Simulation summary

crystal & space group & case & theory & remark & result \\
\hline
diamond cubic Si & Fd-3m & In on Si's site next to S on Si's site, charge +1, atom: S with 3 Si at 2.35 to 2.36 Å and 1 In at 2.73 Å, part of the defect & r2SCAN ΔSCF & such values missed their lab check, which had only other elements; one k-point can split like atoms by about 0.3 eV & initial-state S 2p binding-energy shift with respect to the S_Si defect with charge 0 0.57 eV \\
gas-phase reaction ReBr3 → ReBr2 + Br & - & - & a collision-limit estimate on ωB97M(2)//PBE0-D3(BJ) & not checked against measurements & log10 of the upper-bound first-order rate constant (s⁻¹) in the high-pressure limit at 200 °C -13.7; log10 of the upper-bound first-order rate constant (s⁻¹) in the high-pressure limit at 300 °C -8.6; log10 of the upper-bound first-order rate constant (s⁻¹) in the high-pressure limit at 400 °C -5.1 \\